Computed values

r2SCAN+rVV10 gives ZrRu₂O₇ in P2₁/c, #14 a mean atomic volume of 11.3 Å³/atom. r2SCAN gives Cu₃GeO₅ in P1̄, #2 a mean atomic volume of 10.9 Å³/atom.